First-principles data

When a neutral N-on-C antisite in Zr3TaC2N2 (R-3m) (32-atom cell) is calculated with r²SCAN, the average outward displacement of the defect's nearest neighbors is 0.028 Å and the maximum host-atom displacement is 0.042 Å.
When an Y atom occupying a La lattice site in La2Mg (I4/mmm) (1 in 18) is calculated with r2SCAN-L, the average DOS within approximately ±0.4 eV of the Fermi level is 1.265 states/eV per atom.
We ran GGA-PBEsol on MgZnV2O6 (Amm2) and found that its net magnetization is 0.2 μB per atom.
When TaTiGe (I4/mmm) is calculated with GGA-PBEsol, the V/N is 17 Å³ per atom.
When an Au atom occupying a Be lattice site (site 1 of 2) in Be2MgTe3 (Cc) (1 in 12) is calculated with r²SCAN, the substitutional energy is 1.6 eV.
When Ni2SmB2C (100) (I4/mmm) (7.2 Å film) is calculated with GGA-PBEsol, the net magnetization is 0.9 μB per atom.
When CrLaOSe2 (010) (C2/m) (5.8 Å film) is calculated with r²SCAN, the net magnetization is 0.7 μB per atom.
We ran MS1 on SiSn (110) (P4_322) (8.5 Å film, hydrogen-capped) and found that its IP is 4.8 eV.
When Ag2Pd5La (C2/m) is calculated with WC, the average DOS within approximately ±0.4 eV of the Fermi level is 0.349 states/eV per atom.
We ran r²SCAN on Ga2AgPd2Sc (P-3m1) and found that its formation energy is -0.6 eV per atom.
When chalcopyrite MgSiP2 is calculated with DD-RSH-CAM, the calculated widest DOS gap near the Fermi level EF is 2.057 eV and the calculated electronic gap between occupied and empty levels is 2.057 eV. Experiment gives it a band gap of 2.03 eV (chalcopyrite).
We ran r²SCAN on a neutral Li interstitial in TiZr2HfO8 (P-42m) (24-atom cell) and found that its total spin magnetic moment of the cell is 1 μB and its largest atomic spin magnetic moment is 0.450 μB.